Q: What does r²SCAN give for KGdCuWO6 (P2_1)?
A: The density ρ is 6.82 g cm⁻³, the ΔE vs. competing phases is 53 meV atom⁻¹ and the cohesive energy is 5.77 eV per atom.

Q: What does r2SCAN+rVV10 give for AgSb4Te4F30 (I-4)?
A: The density ρ is 4.05 g cm⁻³, the ΔE vs. competing phases is 96 meV atom⁻¹ and the cohesive energy is 3.54 eV per atom.

Q: What does r²SCAN give for Sc2ZnSbI (R-3m)?
A: The density ρ is 5.09 g cm⁻³, the ΔE vs. competing phases is 31 meV atom⁻¹ and the DOS(EF) is 0.53 per eV per atom.

Q: What does r²SCAN give for LiNiVO4 (Imma)?
A: The density ρ is 4.41 g cm⁻³, the ΔE vs. competing phases is -10 meV atom⁻¹ and the cohesive energy is 5.38 eV per atom.
Measurements on LiNiVO4 (spinel, Fd-3m) find a density of 4.328 g/cm³ (X-ray density).

Task: estimate the r²SCAN result for LiB6 (Pm-3m).
Answer: density ρ 1.69 g cm⁻³, ΔE vs. competing phases 176 meV atom⁻¹ and DOS(EF) 0.14 per eV per atom

Task: estimate the r²SCAN result for KRu4Rh4Ga6Bi2 (P4/mmm).
Answer: density ρ 9.54 g cm⁻³, ΔE vs. competing phases 111 meV atom⁻¹, cohesive energy 4.49 eV per atom and DOS(EF) 0.63 per eV per atom

Q: What does r²SCAN give for LiGdAg3Ir3(SO4)8 (C2)?
A: The density ρ is 4.98 g cm⁻³, the ΔE vs. competing phases is 30 meV atom⁻¹ and the cohesive energy is 4.46 eV per atom.

Task: estimate the HSEsol result for SrZn15SnGe15Sb32 (P-4).
Answer: density ρ 5.55 g cm⁻³ and ΔE vs. competing phases 82 meV atom⁻¹